Calculated properties

According to r2SCAN, X1-Tb2SiO5 has a volume of 12.6 Å³/atom.